Q: What does mBJ give for PbSi2C3 in Imm2 (+1.6% uniaxial strain along [010])?
A: The hole mass (harmonic mean over directions) is 0.862 m_e.

Task: estimate the PW91 result for the indium gallium aluminum antimonide In₃GaAl₂Sb₆ in #115 (remark: doubtful: the gap is so narrow that the bands may be inverted).
Answer: electron effective mass 0.02 m_e

Q: What does PBEsol give for Cd₃Hg₃SeTe₅ in #8 (+1% [100] uniaxial strain)?
A: The longest distance from Cd to its first shell of neighbours is 2.832 Å and the mean transverse strain is -0.346 %.

Task: estimate the SCAN result for TiWCo4 in F-43m.
Answer: density of states within about 0.2 eV of the Fermi level 0.756 states/eV per atom, spin polarisation near the Fermi level 10.83 % and largest spin moment on one atom 1.475 μB

Q: What does Stillinger-Weber (force field) give for 2H-zinc sulphide (+0.75% [0001] uniaxial strain)?
A: The lowest optical phonon at the zone centre (negative if imaginary) is 83.25 cm⁻¹.

Q: What does SevenNet-l3i5 (machine-learned potential) give for L10 NiFe in P4/mmm (+1% biaxial strain in the (001) plane)?
A: The lowest optical phonon at the zone centre (negative if imaginary) is 188.8 cm⁻¹.

Q: What does GW (G₀W₀@PBEsol) give for anatase titania ((001)-plane biaxial strain: -3%)?
A: The computed smallest direct gap is 4.351 eV.
In experiments on unstrained TiO2 (anatase, I41/amd), the smallest direct gap is 3.5 eV.

Task: estimate the LDA result for TiSi₅N₈ in #82 (P = 6 GPa).
Answer: volume 9.6 Å³/atom

Task: estimate the MACE-MPA-0 (machine-learned potential) result for Ta₂AlCN₂ in #6.
Answer: lowest optical phonon at the zone centre (negative if imaginary) 66.67 cm⁻¹

Task: estimate the PBE result for RbTiOSe in #25.
Answer: lattice constant a 3.579 Å, lattice constant b 4.360 Å, lattice constant c 6.629 Å, density 3.664 g/cm³ and mean distance to the nearest neighbour 2.309 Å

Task: estimate the PBE result for PbZnSeTe in #160.
Answer: volume 29.6 Å³/atom

Task: estimate the LDA+U result for V2MoO6 in P42/mnm.
Answer: magnetic moment 0.26 μB/atom